compound, system, method, remark, result
amorphous SiO2 with 4.1×10¹⁴ OH/cm², "reaction O-H* + Hf(NMe2)4 → O-Hf(NMe2)3* + HNMe2 (Hf(NMe2)4 = tetrakis(dimethylamido)hafnium) at a full inhibitor layer of 1,3-diisopropylimidazol-2-ylidene (bound by IiPr + H* → C9H17N2*; 0.7 per nm²), 1.45 nm² cell", HSE06-D3(BJ)//r²SCAN+rVV10, "not checked against measurements; from a constrained structure, not a true saddle; one patch of a glass that a learned potential made; the slab has a lower form", transition-state energy referenced to the reactants at infinite separation -1.12 eV; activation barrier from the adsorbed state 0.29 eV
bare tungsten(110), "reaction Mo(CO)6 → Mo(CO)5* + CO* at a full inhibitor layer of 1,3-dimethylimidazol-2-ylidene (bound by IMe → C5H7N2* + ½ H2; 3.4 per nm²), 1.48 nm² cell", r²SCAN+rVV10, not checked against measurements; other bonds change too; the top may be a constrained point on the way into the layer, "transition-state energy referenced to the reactants at infinite separation -0.44 eV; ΔE‡ shift of the TS level by the inhibitor (inhibited − uninhibited, best site on each) 5.16 eV"
amorphous Ta2O5 with 4.7×10¹⁴ OH/cm², "reaction O-H* + MoO2Cl2 → O-MoO2Cl* + HCl at a full inhibitor layer of bis(dimethylamino)dimethylsilane (bound by SiMe2(NMe2)2 + H* → SiC4H12N* + C2H7N; 3.1 per nm²), 1.27 nm² cell", r²SCAN+rVV10, not checked against measurements; an unconfirmed saddle; one patch of a glass that a learned potential made; the slab has a lower form, "transition-state energy referenced to the reactants at infinite separation 0.46 eV; activation barrier from the adsorbed state 1.39 eV; ΔE‡ shift of the TS level by the inhibitor (inhibited − uninhibited, best site on each) 1.71 eV"
"Cu native-oxide surrogate, Cu2O(100) with 5.6 bridging OH per square nanometer", "reaction MoOCl4 → MoOCl3* + Cl*, 1.43 nm² cell", rev-vdW-DF2//r²SCAN+rVV10, r2SCAN+rVV10 missed its lab check on barriers; a spin crossing wasn't calculated, transition-state energy referenced to the reactants at infinite separation -1.54 eV
bare ruthenium(0001), "reaction HfCl4 → HfCl3* + Cl* at a full inhibitor layer of trimethylamine (bound by NMe3 → C3H8N* + ½ H2; 3.2 per nm²), 1.57 nm² cell", r²SCAN+rVV10, "not checked against measurements; the inhibitors move aside, over an unknown barrier; the top may be a constrained point on the way into the layer", "transition-state energy referenced to the reactants at infinite separation -0.35 eV; ΔE‡ shift of the TS level by the inhibitor (inhibited − uninhibited, best site on each) 2.46 eV"
bare TiN(100), "reaction [C4H9S]* + Ru(dmbd)(CO)3 → [C4H9S]Ru(dmbd)(CO)2* + CO (Ru(dmbd)(CO)3 = tricarbonyl(2,3-dimethylbutadiene)ruthenium) at a full inhibitor layer of butanethiol (bound by BuSH → C4H9S* + ½ H2; 5.6 per nm²), 1.78 nm² cell", optB88-vdW//r²SCAN+rVV10, "not checked against measurements; from a constrained structure, not a true saddle; the reference layer relaxed to a lower form", transition-state energy referenced to the reactants at infinite separation 4.64 eV
bare Cu(111), "reaction Hf(OiPr)4 → C12H27HfO4* + H* (by C-H scission; Hf(OiPr)4 = tetraisopropoxohafnium) at a full inhibitor layer of aniline (bound by aniline → C6H6N* + ½ H2; 5.4 per nm²), 1.48 nm² cell", r²SCAN+rVV10, "not checked against measurements; a higher saddle may lie on the way; a surface atom is drawn up, over an unknown barrier; an unconfirmed saddle; the inhibitors move aside, over an unknown barrier", "transition-state energy referenced to the reactants at infinite separation 1.96 eV; activation barrier from the adsorbed state 2.77 eV; ΔE‡ shift of the TS level by the inhibitor (inhibited − uninhibited, best site on each) 2.98 eV"
silicon-rich amorphous SiN:H containing 13 at.% hydrogen (modeled as Si52N56H16), "reaction Si-Si + H2O → Si-OH + H-Si of one molecule with one Si-Si bond, at one 2.26 Å bond picked for a low transition state, with the attacked Si bonded to 3 N and 1 Si, and the leaving Si to 3 N and 1 Si at angles of 96°, 109° and 122° to the bond", PBE0-D3(BJ) on r²SCAN+rVV10 geometries, "barely checked against measurements; the glass is a bond-switching model; probably about 0.2 eV too low, to judge by coupled cluster on molecules; the highest of 2 saddles", E(TS) − E(free molecule) − E(empty glass) 0.97 eV; activation energy relative to the molecule's lowest-energy state next to the bond 1.53 eV